Calculated properties

Within GGA-PBE, ReSSe in P-6m2 (fixed WSSe cell) is found to have a magnetic moment of 0.02 μB per atom.

Within revTPSS, Mn2STe in R3m (+0.75% shear deformation between [0001] and [11-20]) is found to have a magnetic moment of 2.46 μB per atom.

Fe3Co2Cu7 in P-4m2 was studied in RPBE, where its magnetic moment equals 0.97 μB per atom.

Within PW91, Fe2Pt3Pd3 in P4mm is found to have a magnetic moment of 1.04 μB per atom.

Within TPSS, Fe3Co in Cmmm is found to have a magnetic moment of 2.18 μB per atom. As measured, Fe3Co (phase not stated) has a saturation moment per atom of 2.5 μB (approximate peak value of Fe-Co alloys near this composition).

Within HSE, cesium manganese iodide in P6_3/mmc ((0001) plane strained biaxially by +1%) is found to have a magnetic moment of 0.00 μB per atom.

Within r²SCAN, NaAg2MnF6 in P2_1/c is found to have a magnetic moment of 0.40 μB per atom.

Within r²SCAN, K3PdMnO4 in Cmcm is found to have a magnetic moment of 0.00 μB per atom.